## MgCu2 Laves phase
r²SCAN results
remark: not checked against measurements
λ_e-ph: 0.253
electron–phonon transport coupling parameter: 0.243
ω_log: 16.7 meV

## Ta in Im-3m
GGA-PBEsol results
remark: not checked against measurements
λ_e-ph: 0.938
electron–phonon transport coupling parameter: 0.892
ω_log: 12.6 meV
expt.: electron–phonon coupling constant 0.65 (by McMillan's formula, from Tc and Debye temperature, mu* = 0.13)

## B20 CoSi in P213
r²SCAN results
remark: not checked against measurements
λ_e-ph: 0.109
electron–phonon transport coupling parameter: 0.103
ω_log: 30.6 meV

## L12 NbZn3
r²SCAN results
remark: not checked against measurements
λ_e-ph: 0.189
electron–phonon transport coupling parameter: 0.226
ω_log: 18.6 meV

## W5Si3 in I4/mcm
RPBE results
remark: not checked against measurements
λ_e-ph: 0.613
transport electron-phonon coupling constant λ_tr along a: 0.588
transport electron-phonon coupling constant λ_tr along c: 0.628
ω_log: 15.3 meV

## C40 TaSi2 in P6222
GGA-PBEsol results
remark: not checked against measurements
λ_e-ph: 0.387
transport electron-phonon coupling constant λ_tr along a: 0.385
transport electron-phonon coupling constant λ_tr along c: 0.344
ω_log: 23.1 meV

## Pt2CuIn in P4/mmm
r²SCAN results
remark: not checked against measurements
λ_e-ph: 0.160
transport electron-phonon coupling constant λ_tr along a: 0.168
transport electron-phonon coupling constant λ_tr along c: 0.183
ω_log: 11.0 meV

## L12 ScPd3
r2SCAN + SOC results
remark: not checked against measurements
λ_e-ph: 0.247
electron–phonon transport coupling parameter: 0.269
ω_log: 13.1 meV